Crystal & Case & Functional & Remark & Result \\
\hline
bimolecular gas-phase exchange MoH₃Cl + SiH₄ → MoH₄ + SiH₃Cl & - & transition-state theory with Eckart tunneling on CCSD(T)//ωB97X-D3(BJ) & not checked against measurements; its basis overbinds saddles with such heavy atoms, so the barrier is probably too low & base-10 logarithm of the limiting high-pressure rate constant k∞ in cm³ molecule⁻¹ s⁻¹ at 100 °C -21.8; base-10 logarithm of the limiting high-pressure rate constant k∞ in cm³ molecule⁻¹ s⁻¹ at 200 °C -19.8; base-10 logarithm of the limiting high-pressure rate constant k∞ in cm³ molecule⁻¹ s⁻¹ at 300 °C -18.5; base-10 logarithm of the limiting high-pressure rate constant k∞ in cm³ molecule⁻¹ s⁻¹ at 400 °C -17.5 \\
the gas-phase ligand exchange MoO2F2 + SiH(CH3)3 → MoH(O)2F + SiF(CH3)3 & - & transition-state theory with Eckart tunneling on CCSD(T)//ωB97X-D3(BJ) & not checked against measurements; its basis overbinds saddles with such heavy atoms, so the barrier is probably too low & base-10 logarithm of the limiting high-pressure rate constant k∞ in cm³ molecule⁻¹ s⁻¹ at 100 °C -20.4; base-10 logarithm of the limiting high-pressure rate constant k∞ in cm³ molecule⁻¹ s⁻¹ at 200 °C -19.2; base-10 logarithm of the limiting high-pressure rate constant k∞ in cm³ molecule⁻¹ s⁻¹ at 300 °C -18.4; base-10 logarithm of the limiting high-pressure rate constant k∞ in cm³ molecule⁻¹ s⁻¹ at 400 °C -17.9 \\
abstraction SiH₂I₂(g) + SiCl₃(g) → SiH₂I(g) + SiCl₃I(g) & - & transition-state theory with Eckart tunneling on CCSD(T)//ωB97X-D3(BJ) & this method's rates of abstraction were about tenfold off measurements; its basis overbinds saddles with such heavy atoms, so the barrier is probably too low & base-10 logarithm of the limiting high-pressure rate constant k∞ in cm³ molecule⁻¹ s⁻¹ at 100 °C -16.1; base-10 logarithm of the limiting high-pressure rate constant k∞ in cm³ molecule⁻¹ s⁻¹ at 200 °C -15.7; base-10 logarithm of the limiting high-pressure rate constant k∞ in cm³ molecule⁻¹ s⁻¹ at 300 °C -15.5; base-10 logarithm of the limiting high-pressure rate constant k∞ in cm³ molecule⁻¹ s⁻¹ at 400 °C -15.3 \\
Rh(hfac)(CO)₂ + HCl → RhH(hfac)Cl(CO)₂ (gas phase, oxidative addition) & hfac: hexafluoroacetylacetonate & transition-state theory with Eckart tunneling on PW6B95-D3(BJ)//ωB97X-D3(BJ) & the same calculation in ωB97M-V missed its lab check on rates; may be far slower at low pressure & base-10 logarithm of the limiting high-pressure rate constant k∞ in cm³ molecule⁻¹ s⁻¹ at 100 °C -26.7; base-10 logarithm of the limiting high-pressure rate constant k∞ in cm³ molecule⁻¹ s⁻¹ at 200 °C -23.8; base-10 logarithm of the limiting high-pressure rate constant k∞ in cm³ molecule⁻¹ s⁻¹ at 300 °C -21.9; base-10 logarithm of the limiting high-pressure rate constant k∞ in cm³ molecule⁻¹ s⁻¹ at 400 °C -20.6 \\
gas-phase ligand exchange TaH3Cp2 + AlH3 → TaH4Cp + AlH2Cp & - & transition-state theory with Eckart tunneling on PBE0-D3(BJ)//ωB97X-D3(BJ) & not checked against measurements; in ωB97M-V at 300 °C it's limited by the products' separation, so only an upper bound; part of the path wasn't followed, so the barrier may be higher & base-10 logarithm of the limiting high-pressure rate constant k∞ in cm³ molecule⁻¹ s⁻¹ at 100 °C -32.2; base-10 logarithm of the limiting high-pressure rate constant k∞ in cm³ molecule⁻¹ s⁻¹ at 200 °C -26.6; base-10 logarithm of the limiting high-pressure rate constant k∞ in cm³ molecule⁻¹ s⁻¹ at 300 °C -22.9; base-10 logarithm of the limiting high-pressure rate constant k∞ in cm³ molecule⁻¹ s⁻¹ at 400 °C -20.4 \\
SiH₂I₂ + HBr → SiH₂BrI + HI (gas-phase protonolysis) & - & transition-state theory with Eckart tunneling on PBE0-D3(BJ)//ωB97X-D3(BJ) & the same calculation in ωB97M-V missed its lab check on rates & base-10 logarithm of the limiting high-pressure rate constant k∞ in cm³ molecule⁻¹ s⁻¹ at 100 °C -31.1; base-10 logarithm of the limiting high-pressure rate constant k∞ in cm³ molecule⁻¹ s⁻¹ at 200 °C -27.3; base-10 logarithm of the limiting high-pressure rate constant k∞ in cm³ molecule⁻¹ s⁻¹ at 300 °C -24.7; base-10 logarithm of the limiting high-pressure rate constant k∞ in cm³ molecule⁻¹ s⁻¹ at 400 °C -22.9 \\
reaction Ti(CH₃)Cl₃(g) + SiHCl₃(g) → Ti(SiCl₃)Cl₃(g) + CH₄(g) & - & transition-state theory with Eckart tunneling on r²SCAN-D4//ωB97X-D3(BJ) & not checked against measurements & base-10 logarithm of the limiting high-pressure rate constant k∞ in cm³ molecule⁻¹ s⁻¹ at 100 °C -30.3; base-10 logarithm of the limiting high-pressure rate constant k∞ in cm³ molecule⁻¹ s⁻¹ at 200 °C -27.2; base-10 logarithm of the limiting high-pressure rate constant k∞ in cm³ molecule⁻¹ s⁻¹ at 300 °C -25.2; base-10 logarithm of the limiting high-pressure rate constant k∞ in cm³ molecule⁻¹ s⁻¹ at 400 °C -23.7 \\
oxidative addition reaction PtCl₂(CO) + H₂S → PtH(SH)Cl₂(CO) in the gas phase & - & transition-state theory with Eckart tunneling on CCSD(T)//ωB97X-D3(BJ) & the same calculation in ωB97M-V missed its lab check on rates; overstated, as the saddle lies below the reactants; may be far slower at low pressure; the pair may be trapped as a complex; its basis overbinds saddles with such heavy atoms, so the barrier is probably too low & base-10 logarithm of the limiting high-pressure rate constant k∞ in cm³ molecule⁻¹ s⁻¹ at 100 °C -10.4; base-10 logarithm of the limiting high-pressure rate constant k∞ in cm³ molecule⁻¹ s⁻¹ at 200 °C -11.0; base-10 logarithm of the limiting high-pressure rate constant k∞ in cm³ molecule⁻¹ s⁻¹ at 300 °C -11.4; base-10 logarithm of the limiting high-pressure rate constant k∞ in cm³ molecule⁻¹ s⁻¹ at 400 °C -11.6 \\
SiHCl₂F + HF → SiHClF₂ + HCl (gas-phase protonolysis) & - & transition-state theory with Eckart tunneling on r²SCAN-D4//ωB97X-D3(BJ) & the same calculation in ωB97M-V missed its lab check on rates & base-10 logarithm of the limiting high-pressure rate constant k∞ in cm³ molecule⁻¹ s⁻¹ at 100 °C -25.9; base-10 logarithm of the limiting high-pressure rate constant k∞ in cm³ molecule⁻¹ s⁻¹ at 200 °C -23.2; base-10 logarithm of the limiting high-pressure rate constant k∞ in cm³ molecule⁻¹ s⁻¹ at 300 °C -21.4; base-10 logarithm of the limiting high-pressure rate constant k∞ in cm³ molecule⁻¹ s⁻¹ at 400 °C -20.2 \\
gas-phase reaction MoCp2 + Si(NH2)(OSiH3)3 → MoH(NHSi(OSiH3)3)Cp2 & second reactant: a molecular model of an amino group on oxide; surface modeled: silicon oxynitride & transition-state theory with Eckart tunneling on PBE0-D3(BJ)//ωB97X-D3(BJ) & not checked against measurements; needs a change of spin, so may be far slower; another path, which needs no crossing of spins, may set the rate & log10 of the high-pressure-limit rate constant (cm³ molecule⁻¹ s⁻¹) for the singlet pathway at 100 °C -22.3; log10 of the high-pressure-limit rate constant (cm³ molecule⁻¹ s⁻¹) for the singlet pathway at 200 °C -21.4; log10 of the high-pressure-limit rate constant (cm³ molecule⁻¹ s⁻¹) for the singlet pathway at 300 °C -20.8; log10 of the high-pressure-limit rate constant (cm³ molecule⁻¹ s⁻¹) for the singlet pathway at 400 °C -20.3 \\
the gas-phase reaction HfCp2Cl2 + Si(OSiH3)3 → HfCp2Cl + SiCl(OSiH3)3 & second reactant: a molecular model of an E′ centre, which is a threefold Si with an unpaired electron; surface modeled: silica & transition-state theory with Eckart tunneling on PBE0-D3(BJ)//ωB97X-D3(BJ) & not checked against measurements; strong spin-orbit coupling is left out & base-10 logarithm of the limiting high-pressure rate constant k∞ in cm³ molecule⁻¹ s⁻¹ at 100 °C -17.4; base-10 logarithm of the limiting high-pressure rate constant k∞ in cm³ molecule⁻¹ s⁻¹ at 200 °C -17.3; base-10 logarithm of the limiting high-pressure rate constant k∞ in cm³ molecule⁻¹ s⁻¹ at 300 °C -17.2; base-10 logarithm of the limiting high-pressure rate constant k∞ in cm³ molecule⁻¹ s⁻¹ at 400 °C -17.1 \\
the gas-phase abstraction Rh(EtCp)(CO)2 + CH3 → Rh(cyclo[C(CHCH3)CHCHCHCH])(CO)2 + CH4 & - & transition-state theory with Eckart tunneling on ωB97M-V//ωB97X-D3(BJ) & not checked against measurements & base-10 logarithm of the limiting high-pressure rate constant k∞ in cm³ molecule⁻¹ s⁻¹ at 100 °C -18.1; base-10 logarithm of the limiting high-pressure rate constant k∞ in cm³ molecule⁻¹ s⁻¹ at 200 °C -17.2; base-10 logarithm of the limiting high-pressure rate constant k∞ in cm³ molecule⁻¹ s⁻¹ at 300 °C -16.5; base-10 logarithm of the limiting high-pressure rate constant k∞ in cm³ molecule⁻¹ s⁻¹ at 400 °C -15.9 \\